Calculated properties

Formula  Case  Theory  Remark  Result
N2 dissociation (N2* → 2 N*) on Mo(110) with 12.5 preadsorbed NH per nm²  surface cell area 1.12 nm²  RPBE//rev-vdW-DF2  the layer rearranges into a higher form than its reference, and a lower one may exist  forward activation barrier from the adsorbed reactant 1.62 eV; reverse reaction barrier with respect to separately adsorbed products 2.75 eV; ETS relative to the gas-phase reactant 1.63 eV; ΔΔE_TS (covered − clean, each vs. gas phase) 1.82 eV
COH* → OH* + C* on Rh(211)  -  r²SCAN+rVV10//rev-vdW-DF2  the same calculation in rev-vdW-DF2 missed its lab check; the slab's lower magnetic state isn't used  forward activation barrier from the adsorbed reactant 0.90 eV
CHCHNH2* → CHCHNH* + H* on Al/Ni-terminated NiAl(110)  -  optB88-vdW//rev-vdW-DF2  the same calculation in rev-vdW-DF2 missed its lab check  forward activation barrier from the adsorbed reactant 0.62 eV
reaction Ru(PhEt)(chd)* → Ru(chd)* + PhEt* on Ru(0001) precovered with 5.0 O per nm²  1.59 nm² cell, PhEt: ethylbenzene, chd: 1,3-cyclohexadiene  RPBE//rev-vdW-DF2  DFT didn't follow the whole path; the saddle is mainly another motion than the bond's breaking; the reactant is unbound in this method, so this means little  forward activation barrier from the adsorbed reactant 1.41 eV
the reaction acac* → CH3CCHC(CH3)O* + O* on Si-terminated CoSi2(111)  acac: acetylacetonate  RPBE//rev-vdW-DF2  -  forward activation barrier from the adsorbed reactant 0.72 eV
SiH4* → SiH3* + H* on the Si-terminated tetragonal MoSi2(112) surface  -  optB88-vdW//rev-vdW-DF2  the same calculation in rev-vdW-DF2 missed its lab check  forward activation barrier from the adsorbed reactant 0.55 eV; ETS relative to the gas-phase reactant 0.28 eV
the reaction HCHO* → HCO* + H* on Si-terminated Mo3Si(110)  -  rev-vdW-DF2  this method missed its lab check  forward activation barrier from the adsorbed reactant 0.58 eV; ETS relative to the gas-phase reactant -0.72 eV
reaction SiCl3N(CH3)2* → N(CH3)2* + SiCl3* on Si/Ti-terminated C54-TiSi2(131) (axes a < b < c)  -  optB88-vdW//rev-vdW-DF2  the same calculation in rev-vdW-DF2 missed its lab check; only an estimate, as no saddle converged; further bonds break past the saddle  forward activation barrier from the adsorbed reactant 0.93 eV; ETS relative to the gas-phase reactant -0.38 eV
CH3CHCHC* → CH3CCHC* + H* on Al/Ir-terminated IrAl(110)  -  rev-vdW-DF2  this method missed its lab check  forward activation barrier from the adsorbed reactant 0.98 eV
dissociation of adsorbed CHCHO into adsorbed C2H2 and O on Ir(211)  -  RPBE//rev-vdW-DF2  -  forward activation barrier from the adsorbed reactant 1.33 eV
dissociation of adsorbed CFCOH into adsorbed CFCO and H on Cu(111)  -  r²SCAN+rVV10//rev-vdW-DF2  the same calculation in rev-vdW-DF2 missed its lab check  forward activation barrier from the adsorbed reactant 1.52 eV; ETS relative to the gas-phase reactant -1.68 eV